First-principles data

Task: estimate the GGA-PBEsol result for GaAlB3N5 (R3m) (+0.75% biaxial strain in the (0001) plane).
Answer: static dielectric constant 10.0

Task: estimate the r²SCAN result for trigonal Rb₂LiAlF₆ (P3̄m1, trigonal).
Answer: volume 14.6 Å³/atom

Q: What does PBE0+SOC give for Fr3HBrCl (C2/m)?
A: The theoretical band gap is 4.24 eV.

Task: estimate the MACE-MPA-0 (machine-learned potential) result for orthorhombic LaPt₄Zn (Cmmm, orthorhombic).
Answer: lowest optical phonon at the zone centre (negative if imaginary) 50.16 cm⁻¹

Task: estimate the SevenNet-0 (machine-learned potential) result for orthorhombic InAl₂P₃ (Imm2, orthorhombic) ((001) in-plane biaxial strain of +2.4%).
Answer: volume 22.9 Å³/atom

Q: What does r²SCAN give for tetragonal Ba₂Sn (I4/mmm, tetragonal) (remark: doubtful: it relaxed to a cell whose proportions differ from the given one's by over 8%)?
A: The density of states within about 0.2 eV of the Fermi level is 0.878 states/eV per atom and the mean Fermi velocity is 4.558 10⁵ m/s.

Task: estimate the BLYP result for cubic LiTiRhPb (F4̄3m, cubic).
Answer: Poisson's ratio (Hill average) 0.365, longitudinal speed of sound in a polycrystal 3.975 km/s, transverse speed of sound in a polycrystal 1.833 km/s and elastic Debye temperature 238.2 K

Q: What does MACE-MPA-0 (machine-learned potential) give for tetragonal Fe₃Zn (P4/mmm, tetragonal)?
A: The lowest optical phonon at the zone centre (negative if imaginary) is 107.4 cm⁻¹.

Task: estimate the r²SCAN result for orthorhombic ZrWN (Imma, orthorhombic).
Answer: density 11.81 g/cm³, mean distance to the nearest neighbour 2.197 Å, lattice constant a 4.366 Å, lattice constant b 4.513 Å, lattice constant c 8.248 Å and mean distance from the Zr site to its 3 nearest neighbours 2.245 Å

Task: estimate the MACE-MPA-0 (machine-learned potential) result for cubic MgIn₃O (Pm3̄m, cubic) (remark: without LO-TO splitting).
Answer: highest zone-center phonon frequency 219 cm-1

Task: estimate the vdW-DF2 result for tetragonal Mg₂SSe (P4̄m2, tetragonal) (+1.2% strain applied along the [001] axis).
Answer: energy relative to the unstrained cell 0.402 meV/atom and uniaxial stress, positive in tension 0.415 GPa

Q: What does GGA-PBEsol give for Zr4N3O (Cmmm)?
A: The density of states within about 0.2 eV of the Fermi level is 0.368 states/eV per atom, the shear modulus (Hill average) is 134.3 GPa, the Young's modulus (Hill average) is 341.3 GPa, the Poisson's ratio (Hill average) is 0.270, the longitudinal speed of sound in a polycrystal is 7.577 km/s and the transverse speed of sound in a polycrystal is 4.252 km/s.

Task: estimate the LDA result for CsZnSbBr5Cl (P1) (remark: doubtful: it includes the strain energy of another functional's geometry).
Answer: energy of mixing from CsZnSbCl6 and CsZnSbBr6 in the P312 structure -1.086 meV/atom

Task: estimate the LDA result for tetragonal Rb₂LiTeH (P4/mmm, tetragonal).
Answer: theoretical smallest direct gap 1.397 eV

Q: What does LDA+SOC give for tetragonal W₄MoC₄ (I4/m, tetragonal) (using the Ta₄MoC₄ cell parameters)?
A: The density of states within about 0.2 eV of the Fermi level is 0.504 states/eV per atom.

Task: estimate the r²SCAN result for LaLiOSe (P4/nmm) (remark: without LO-TO splitting).
Answer: highest zone-center phonon frequency 487 cm-1

Q: What does HSE give for hexagonal NbWSe₂Te₂ (P6̄m2, hexagonal) (remark: doubtful: a missing or small moment may come from starting with too little spin, or none)?
A: The theoretical band gap is 0.00 eV.

Q: What does TASK give for triclinic MgCdSn₂P₂As₂ (P1, triclinic) (+3% strain applied along the [100] axis)?
A: The theoretical smallest direct gap is 1.445 eV.

Task: estimate the WC result for orthorhombic PbLaNaSeTe₂ (Cmcm, orthorhombic).
Answer: theoretical smallest direct gap 1.323 eV

Q: What does HSE12s give for orthorhombic Ru₂PtCuAl₄ (C222, orthorhombic)?
A: The density of states within about 0.2 eV of the Fermi level is 0.429 states/eV per atom.

Task: estimate the GGA-PBEsol result for CsCl-type ScRu.
Answer: bulk modulus 157 GPa

Q: What does r2SCAN-L give for Pb6HgSTe6 (R3m)?
A: The theoretical band gap is 0.50 eV.

Q: What does DSH give for KAlS2 (I-42d)?
A: The theoretical band gap is 5.90 eV.

Task: estimate the HSE result for orthorhombic AgSi (Immm, orthorhombic).
Answer: formation energy 0.31 eV/atom